According to GFN1-xTB (tight binding), GeSi7C8 in R3m (-3% uniaxial strain along [0001], other dimensions held) has an orientationally averaged effective hole mass (harmonic average) of 0.780 m_e.